r²SCAN+rVV10 run on hexafluoroacetylacetone (enol) adsorbed on Ge(100)-(2×1), with one Cl on each dimer atom, coverage 0.78 × 10¹⁴ cm⁻², molecular state finished: deformation energy of the surface = 0.00 eV, deformation energy of the adsorbate = 0.00 eV, interaction energy of the deformed adsorbate and surface = -0.41 eV, nonlocal dispersion term of the adsorption energy = -0.30 eV
r²SCAN+rVV10 run on CoCp2 adsorbed on fluorinated monoclinic HfO2(-111), with 18.3 F per nm², coverage 0.76 × 10¹⁴ cm⁻², molecular state (remark: the surface is metastable, as it has a lower form; a bond of the surface opens) finished: deformation energy of the surface = 2.12 eV, deformation energy of the adsorbate = 0.28 eV, interaction energy of the deformed adsorbate and surface = -3.36 eV, nonlocal dispersion term of the adsorption energy = -0.46 eV
r²SCAN+rVV10 run on HCHO adsorbed on bare Rh(111), coverage 1.01 per nm², intact finished: deformation energy of the surface = 0.12 eV, deformation energy of the adsorbate = 1.64 eV, interaction energy of the deformed adsorbate and surface = -3.14 eV, nonlocal dispersion term of the adsorption energy = -0.25 eV, zero-point energy change on adsorption = 0.08 eV, highest harmonic wavenumber of the adsorbate = 3054 cm-1
r²SCAN+rVV10 run on MgCp2 adsorbed on bare α-Al2O3(0001), coverage 0.73 × 10¹⁴ cm⁻², molecular state (remark: partly dissociated, with a bond stretched by over 18%) finished: deformation energy of the surface = 2.15 eV, deformation energy of the adsorbate = 4.03 eV, interaction energy of the deformed adsorbate and surface = -9.76 eV, nonlocal dispersion term of the adsorption energy = -0.68 eV
r²SCAN+rVV10 run on CO2 adsorbed on bare Cu2O(111), coverage 0.81 per nm², intact (remark: distant slab atoms move, so it may depend on the cell's size; the surface is metastable, as it has a lower form) finished: deformation energy of the surface = 0.12 eV, deformation energy of the adsorbate = 0.01 eV, interaction energy of the deformed adsorbate and surface = -0.51 eV, nonlocal dispersion term of the adsorption energy = -0.16 eV, zero-point energy change on adsorption = 0.01 eV, highest harmonic wavenumber of the adsorbate = 2385 cm-1
r²SCAN+rVV10 run on SiH3(NEt2) adsorbed on α-cristobalite SiO2(101) with 4.9 single silanols per nm², coverage 0.61 × 10¹⁴ cm⁻², molecular state finished: deformation energy of the surface = 0.18 eV, deformation energy of the adsorbate = 0.05 eV, interaction energy of the deformed adsorbate and surface = -1.07 eV, nonlocal dispersion term of the adsorption energy = -0.35 eV
r²SCAN+rVV10 run on F* on clean Au(111), adsorbate loading of 0.86 per nm² (remark: the real surface's reconstruction is left out) finished: deformation energy of the surface = 0.22 eV, interaction energy of the deformed adsorbate and surface = -3.18 eV, nonlocal dispersion term of the adsorption energy = -0.11 eV, zero-point energy change on adsorption = 0.03 eV, highest harmonic wavenumber of the adsorbate = 268 cm-1
r²SCAN+rVV10 run on AlBr3 adsorption complex on clean Cu(111), coverage 1.14 × 10¹⁴ cm⁻², molecular state finished: deformation energy of the surface = 0.06 eV, deformation energy of the adsorbate = 1.88 eV, interaction energy of the deformed adsorbate and surface = -3.94 eV, nonlocal dispersion term of the adsorption energy = -0.58 eV, zero-point energy change on adsorption = -0.01 eV, highest harmonic wavenumber of the adsorbate = 450 cm-1
r²SCAN+rVV10 run on MgCp2 adsorbed on AlN(0001), with NH2 on three in four of the top Al atoms and NH3 on the rest, coverage 1.00 × 10¹⁴ cm⁻², molecular state (remark: the slab has an unscreened polarization field) finished: deformation energy of the surface = 0.00 eV, deformation energy of the adsorbate = 0.01 eV, interaction energy of the deformed adsorbate and surface = -0.51 eV, nonlocal dispersion term of the adsorption energy = -0.37 eV
r²SCAN+rVV10 run on Ta(NMe2)5 adsorbed on a free monolayer of WSe2, coverage 0.66 × 10¹⁴ cm⁻², molecular state finished: deformation energy of the surface = 0.00 eV, deformation energy of the adsorbate = 0.06 eV, interaction energy of the deformed adsorbate and surface = -0.84 eV, nonlocal dispersion term of the adsorption energy = -0.68 eV
r²SCAN+rVV10 run on RuO4 on Si(111) terminated by one CH3 group per surface Si atom, coverage 0.87 × 10¹⁴ cm⁻², molecular state (remark: the gap nearly closes, so it's sensitive to the cell and method; at best metastable, as a reacted form is lower in r2SCAN+rVV10) finished: deformation energy of the surface = 0.01 eV, deformation energy of the adsorbate = 0.03 eV, interaction energy of the deformed adsorbate and surface = -0.62 eV, nonlocal dispersion term of the adsorption energy = -0.18 eV, zero-point energy change on adsorption = -0.02 eV, highest harmonic wavenumber of the adsorbate = 966 cm-1
r²SCAN+rVV10 run on HBr adsorbate on a bare β-Ga2O3(010) slab, coverage 0.73 × 10¹⁴ cm⁻², molecular state (remark: the surface is metastable, as it has a lower form; at best metastable, as a reacted form is lower in r2SCAN+rVV10) finished: deformation energy of the surface = 0.11 eV, deformation energy of the adsorbate = 0.00 eV, interaction energy of the deformed adsorbate and surface = -0.85 eV, nonlocal dispersion term of the adsorption energy = -0.17 eV, zero-point energy change on adsorption = 0.05 eV, highest harmonic wavenumber of the adsorbate = 2541 cm-1